r2SCAN with semicore states gives a Zn atom (bonded to 4 O at 1.95 to 2.10 Å) in a-InGaZnO (In:Ga:Zn = 1:1:2) (defect-free, quenched sample 6) (remark: such values missed their lab check; a learned potential made the glass) a ⁶⁷Zn quadrupole coupling constant (C_Q) of 24.7 MHz.
LAK on r2SCAN geometries predicts that a Zn atom (bonded to 4 O; 3.42 Å from the defect) at an O vacancy holding two H (charge 0; as two H on metals; the missing O was bonded to 2 In and 1 Ga; nearest metals Ga at 1.8 Å, In at 2.1 Å, Zn at 3.0 Å, In at 3.2 Å and Zn at 3.4 Å) in amorphous In-Ga-Zn oxide (In:Ga:Zn = 5:1:6) (remark: such values missed their lab check; a learned potential made the glass; includes a lasting rearrangement of the glass) has a ⁶⁷Zn quadrupole coupling constant (C_Q) of 23.9 MHz.